DFT results

BaAgO2 (P4/mmm), element: O, hole: whole by r²SCAN, with a whole hole → O K-edge E0 (first inflection, FCH) 527.6 eV, photon energy of the first O K-edge NEXAFS peak (FCH) 529.2 eV, X-ray absorption cross section at the first maximum of the oxygen K edge in the full-core-hole approximation 0.356 Mb, photon energy of the most intense O 1s NEXAFS resonance with a full core hole 535.9 eV
hexagonal calcium oxide CaO (No. 194), element: O, hole: whole by r²SCAN, with a whole hole → O K-edge E0 (first inflection, FCH) 531.2 eV, photon energy of the first O K-edge NEXAFS peak (FCH) 531.6 eV, X-ray absorption cross section at the first maximum of the oxygen K edge in the full-core-hole approximation 0.928 Mb, photon energy of the most intense O 1s NEXAFS resonance with a full core hole 535.1 eV
orthorhombic yttrium scandium oxide YScO3 (No. 62), element: O, hole: whole by r²SCAN, with a whole hole → O K-edge E0 (first inflection, FCH) 532.0 eV, photon energy of the first O K-edge NEXAFS peak (FCH) 532.7 eV, X-ray absorption cross section at the first maximum of the oxygen K edge in the full-core-hole approximation 1.019 Mb, photon energy of the most intense O 1s NEXAFS resonance with a full core hole 535.6 eV
orthorhombic potassium copper oxide KCuO2 (No. 63), element: O, hole: whole by r²SCAN, with a whole hole → O K-edge E0 (first inflection, FCH) 528.6 eV, photon energy of the first O K-edge NEXAFS peak (FCH) 529.0 eV, X-ray absorption cross section at the first maximum of the oxygen K edge in the full-core-hole approximation 1.101 Mb, photon energy of the most intense O 1s NEXAFS resonance with a full core hole 529.0 eV
K4Ti2(O2)2F8·H2O (C2/c), element: O, hole: whole by r²SCAN, with a whole hole → O K-edge E0 (first inflection, FCH) 532.0 eV, photon energy of the first O K-edge NEXAFS peak (FCH) 532.4 eV, X-ray absorption cross section at the first maximum of the oxygen K edge in the full-core-hole approximation 4.133 Mb, photon energy of the most intense O 1s NEXAFS resonance with a full core hole 532.4 eV
rhombohedral calcium palladium oxide Ca4PdO6 (No. 167), element: O, hole: whole by r²SCAN, with a whole hole → O K-edge E0 (first inflection, FCH) 529.3 eV, photon energy of the first O K-edge NEXAFS peak (FCH) 529.7 eV, X-ray absorption cross section at the first maximum of the oxygen K edge in the full-core-hole approximation 0.878 Mb, photon energy of the most intense O 1s NEXAFS resonance with a full core hole 535.4 eV
monazite-type BiPO4 (P21/c), element: O, hole: whole by r²SCAN, with a whole hole → O K-edge E0 (first inflection, FCH) 533.4 eV, photon energy of the first O K-edge NEXAFS peak (FCH) 534.1 eV, X-ray absorption cross section at the first maximum of the oxygen K edge in the full-core-hole approximation 0.964 Mb, photon energy of the most intense O 1s NEXAFS resonance with a full core hole 537.0 eV
tetragonal barium copper oxide BaCu2O2 (No. 141), element: O, hole: whole by r²SCAN, with a whole hole → O K-edge E0 (first inflection, FCH) 531.3 eV, photon energy of the first O K-edge NEXAFS peak (FCH) 531.99 eV, X-ray absorption cross section at the first maximum of the oxygen K edge in the full-core-hole approximation 1.429 Mb, photon energy of the most intense O 1s NEXAFS resonance with a full core hole 532.0 eV
trigonal ZrGe2O6 (No. 162), element: O, hole: whole by r²SCAN, with a whole hole → O K-edge E0 (first inflection, FCH) 532.2 eV, photon energy of the first O K-edge NEXAFS peak (FCH) 534.3 eV, X-ray absorption cross section at the first maximum of the oxygen K edge in the full-core-hole approximation 1.115 Mb, photon energy of the most intense O 1s NEXAFS resonance with a full core hole 538.9 eV
pretulite (ScPO4), element: O, hole: whole by r²SCAN, with a whole hole → O K-edge E0 (first inflection, FCH) 533.9 eV, photon energy of the first O K-edge NEXAFS peak (FCH) 534.9 eV, X-ray absorption cross section at the first maximum of the oxygen K edge in the full-core-hole approximation 0.941 Mb, photon energy of the most intense O 1s NEXAFS resonance with a full core hole 537.4 eV
Sr2Bi2O2Se3 (C2/m), element: O, hole: whole by r²SCAN, with a whole hole → O K-edge E0 (first inflection, FCH) 530.2 eV, photon energy of the first O K-edge NEXAFS peak (FCH) 530.7 eV, X-ray absorption cross section at the first maximum of the oxygen K edge in the full-core-hole approximation 0.998 Mb, photon energy of the most intense O 1s NEXAFS resonance with a full core hole 530.7 eV
Y2Hf2O7 pyrochlore, element: O, hole: whole by r²SCAN, with a whole hole → O K-edge E0 (first inflection, FCH) 531.2 eV, photon energy of the first O K-edge NEXAFS peak (FCH) 533.1 eV, X-ray absorption cross section at the first maximum of the oxygen K edge in the full-core-hole approximation 1.007 Mb, photon energy of the most intense O 1s NEXAFS resonance with a full core hole 538.3 eV
tetragonal magnesium manganese oxide MgMn2O4 (No. 141), element: O, hole: whole by r²SCAN, with a whole hole → O K-edge E0 (first inflection, FCH) 530.1 eV, photon energy of the first O K-edge NEXAFS peak (FCH) 530.6 eV, X-ray absorption cross section at the first maximum of the oxygen K edge in the full-core-hole approximation 0.729 Mb, photon energy of the most intense O 1s NEXAFS resonance with a full core hole 540.6 eV